{"compound": "rutile GeO₂", "system": "point defect N_{O}, charge +2, spin 1/2, about C1 symmetry, nucleus: Ge with 6 O at 1.81 to 1.98 Å, 2.72 Å from the atom with the most spin", "method": "HSE06", "remark": "this charge is never the stable one; the isotropic part lacks core polarization", "isotropic ⁷³Ge hyperfine coupling a [MHz]": -11.8, "axial ⁷³Ge hyperfine coupling b (A∥ = a + 2b) [MHz]": -1.01}
{"compound": "zincblende SiGe", "space_group": "F4̄3m", "system": "Hᵢ–Va_{Si} pair, an ordered alloy, charge -1, spin 1, about C3v symmetry, nucleus: Ge with 3 Si at 2.40 to 2.43 Å and 1 H at 2.74 Å, with the most spin, mean of 3 alike", "method": "DD-PBE0 on HSE06 geometries", "remark": "the isotropic part lacks core polarization", "isotropic ⁷³Ge hyperfine coupling a [MHz]": -90.9, "axial ⁷³Ge hyperfine coupling b (A∥ = a + 2b) [MHz]": -6.03}
{"compound": "diamond-cubic Ge", "space_group": "Fd-3m", "system": "B on Ge's site next to a vacancy of Ge, at the measured lattice, charge 0, spin 1/2, about Cs symmetry, nucleus: Ge with 4 Ge at 2.45 to 2.46 Å, 6.26 Å from the atom with the most spin, mean of 2 alike", "method": "DD-PBE0 on HSE06 geometries", "remark": "sensitive to the k-mesh; rough, as it's sensitive to the k-mesh; the isotropic part lacks core polarization", "isotropic ⁷³Ge hyperfine coupling a [MHz]": -7.88, "axial ⁷³Ge hyperfine coupling b (A∥ = a + 2b) [MHz]": -0.97}
{"compound": "α-quartz SiO2", "space_group": "P3221", "system": "Ge on Si's site next to a vacancy of O, charge +1, spin 1/2, about C1 symmetry, nucleus: Ge with 3 O at 1.75 Å, part of the defect and with the most spin", "method": "HSE06", "remark": "this charge is never the stable one; the isotropic part lacks core polarization", "isotropic ⁷³Ge hyperfine coupling a [MHz]": -652, "axial ⁷³Ge hyperfine coupling b (A∥ = a + 2b) [MHz]": -23.0}